BaCoO2 (P3121), (10-10) surface, 11.5 Å film | DFT-HSE06 | calculated band gap E_g 2.48 eV
WMn2Si (Fm-3m), (110) surface, 4.1 Å film | r2SCAN+SOC | net magnetization 1.00 μB/atom
AlIn6P7 (R3m), lead incorporated on the indium sublattice (site 2 of 6), 1/18 substitution | r2SCANh (remark: doubtful) | net spin magnetisation per cell 0.500 Bohr magnetons | maximum atom-resolved spin moment 0.077 Bohr magnetons
paramontroseite VO2 (Pnma), Mn substituting for V, 12.5% Mn | DFT-HSE06 | net spin magnetisation per cell 10 Bohr magnetons | maximum atom-resolved spin moment 3.089 Bohr magnetons